{"formula": "gas-phase reaction Mo(OtBu)6 + H2O → Mo(OH)(OtBu)5 + tBuOH", "xc": "ωB97M(2)//PBE0-D3(BJ)", "remark": "not checked against measurements; the barrier from the reactants' complex may be much higher", "apparent enthalpy barrier of the single step at 298 K, relative to infinitely separated reactants [kJ mol⁻¹]": 148.3}
{"formula": "a-InGaZnO (In:Ga:Zn = 10:1:1)", "case": "O atom (bonded to 4 In; 2.78 Å from the defect) at an O vacancy holding one H (charge +1; as H on metal; the missing O was bonded to 4 In; nearest metals In at 2.1 Å, In at 2.2 Å, In at 2.3 Å, In at 2.6 Å and In at 3.5 Å)", "xc": "LAK on r2SCAN geometries", "remark": "such values missed their lab check; a learned potential made the glass", "¹⁷O quadrupole coupling constant (C_Q) [MHz]": 1.76}
{"formula": "α-YC2", "xc": "HSE06 hybrid DFT", "remark": "not checked against measurements", "ρ₀λ product along a (constant mean free path approximation) [×10⁻¹⁶ Ω m²]": 12.7, "resistivity–mean free path product for transport along c, constant-λ approximation [×10⁻¹⁶ Ω m²]": 8.18, "ρλ averaged over directions at constant λ [×10⁻¹⁶ Ω m²]": 10.7}
{"formula": "TiAl3", "sg": "I4/mmm, No. 139", "case": "palladium atom occupying a titanium lattice site", "xc": "r2SCAN meta-GGA", "Bader charge on Pd [e]": -1.74, "magnetic moment on the Pd atom [μB]": 0.0, "V_rel [Å^3]": -2.0, "minimum Pd-Al distance [Å]": 2.66}
{"formula": "free-standing ZrO2 slab (parent phase: non-polar orthorhombic Pbcn, orientation: (111), cation layers: 5)", "case": "planes indexed using lattice constants 5.0, 5.6, 5.2 Å, after adsorption of 1 HF on each face of the 48 Å² cell", "xc": "one-shot HSE06 on r2SCAN+rVV10 orbitals and geometries", "remark": "not checked against measurements; the Pbcn crystal isn't quite a minimum; it may have no barrier to the lower form; sensitive to the arrangement of H; only metastable; the k-mesh can miss a band edge", "E_vac − E_VBM averaged over both surfaces [eV]": 8.44, "mean electron affinity of the two faces [eV]": 2.43, "theoretical electronic band gap (counting any surface states) [eV]": 6.01}
{"formula": "one N atom replacing one O atom in amorphous In-Zn oxide (In:Zn atomic ratio 2:1)", "case": "fourfold oxygen site, In–O bonds of 2.07, 2.15, 2.23 and 2.52 Å before substitution, ε_F at the CBM, ½N2 and ½O2 as references", "xc": "HSE06 hybrid DFT", "remark": "a learned potential made the glass; not checked against measurements, and a related check on crystals missed; a single hole may be bound too weakly; one site in one model", "energy required to form the defect in charge state 0 [eV]": 4.65}
{"formula": "bare Cu(111)", "case": "methoxo(methyl)bis(methylcyclopentadienyl)hafnium adsorbed on a full inhibitor layer of pyridine (bound by pyridine → C5H4N* + ½ H2; 4.7 per nm²), less one molecule per cell,, 1.48 nm² cell, gas at 10 Pa", "xc": "transition-state theory on rev-vdW-DF2//r2SCAN+rVV10", "remark": "not checked against measurements; with estimated vibrations", "log10(equilibrium coverage) of the molecularly adsorbed species at 250 °C, as a fraction of sites and with reactions neglected": -7.8}
{"formula": "hydrogen loss from adsorbed Si3H8 (Si3H8* → SiH3SiHSiH3* + H*) on the Si/Ti-terminated C54-TiSi2(131) slab with bulk axes a < b < c", "xc": "harmonic transition-state theory on rev-vdW-DF2", "remark": "this method missed its lab check on barriers; it probably has a faster way to split", "log10 of the forward rate constant in s⁻¹ at 200 °C": 12.1, "log10 of the forward rate constant in s⁻¹ at 300 °C": 12.3, "log10 of the forward rate constant in s⁻¹ at 400 °C": 12.5, "log10 k_b (s⁻¹ per site, unit coverages) at 300 °C": 6.7, "log10 of the reactive sticking coefficient at 300 °C": 0.0}
{"formula": "one Nb atom on free-standing monolayer 1H-WSe2 with one Se vacancy in the upper face", "case": "where it lands from above", "xc": "r2SCAN+rVV10", "remark": "this method missed its lab check", "out-of-plane position relative to the sheet centre plane [Å]": 1.98}
{"formula": "a-InGaZnO (In:Ga:Zn = 2:1:1)", "case": "In atom (bonded to 5 O and 1 H; to 6 O without the defect; 2.25 Å from the defect) at an O vacancy holding two H (charge 0; as two H on metals; the missing O was bonded to 3 In and 1 Zn; nearest metals In at 2.0 Å, In at 2.2 Å, In at 2.3 Å, Zn at 3.1 Å and Ga at 3.6 Å)", "xc": "LAK on r2SCAN geometries", "remark": "such values missed their lab check, which had only other elements; a learned potential made the glass", "¹¹⁵In quadrupolar coupling constant C_Q [MHz]": 139}
{"formula": "O-terminated TiN(111) (1 ML of O on the sites of the next N layer, with H on one third of the O atoms)", "case": "surface O atom (bonded to 3 Ti, and to Hf of the adsorbate; 0.1 Å above the adsorbate-free surface's top heavy atom) beside intact adsorbed HfCl4, adsorption density 1.08 nm⁻²", "xc": "RPBE ΔSCF on r2SCAN+rVV10 geometries", "remark": "its lab check passed, but had no case like this; an idealized termination", "Fermi-referenced O 1s XPS binding energy calibrated to a single measured peak [eV]": 531.25}
{"formula": "NiAl", "sg": "Pm-3m, No. 221", "case": "Ni vacancy at the (112) antiphase boundary, R = 1/2[11-1]", "xc": "RPBE on r2SCAN geometries", "remark": "not checked against measurements", "segregation energy at the site closest to the fault plane (negative = bound) [eV]": 0.210, "ΔE_seg (most favorable site near the fault, negative = segregation favored) [eV]": -0.141}
{"formula": "reaction Ta((CH3)3CN)(N(CH3)2)* → Ta(N(CH3)2)* + (CH3)3CN* on Al-terminated Al3Ta(110)", "xc": "RPBE//rev-vdW-DF2", "E_a from the adsorbed reactant [eV]": 1.73}
{"formula": "unsupported (100) nanosheet of 6 cation layers taken from the θ polymorph of Al2O3 (C2/m)", "case": "2×1 slab supercell, top and bottom each binding 3 HF per 33 Å² cell, (hkl) in the 11.8 × 2.9 × 5.6 Å setting", "xc": "LDA on r2SCAN+rVV10 geometries", "remark": "not checked against measurements; some molecules are loosely bound and turn easily; sensitive to the arrangement of H", "size of the vacuum-level shift from one face to the other [eV]": 0.00}
{"formula": "the gas-phase reaction Ru2O2F8 → 2 RuOF4", "xc": "rev-vdW-DF2//PBE0-D3(BJ)", "remark": "not checked against measurements", "ΔH_d at 298 K (dissociation) [kJ mol⁻¹]": 10.9}
{"formula": "polar Pca2₁ phase of ZrO2 with 6.25 cat.% Lu and 6.25 cat.% Ta", "case": "zero stress, single Zr28Lu2Ta2O64 SQS, single domain, axis 1 ∥ long axis, axis 3 ∥ P (fluorite reference)", "xc": "HSE06 hybrid DFT", "remark": "not checked against measurements", "d33 [pm/V]": -1.6, "d31 [pm/V]": -4.9, "d32 [pm/V]": -2.3, "d15 [pm/V]": -4.1, "d24 [pm/V]": 7.5, "piezoelectric strain coefficient d33,f of a laterally clamped film, along c [pm/V]": -3.59}